First-principles data

Calculations on Cs3MoO3Br3 [R3] with HSEsol yield a calculated minimum direct band gap of 3.916 eV.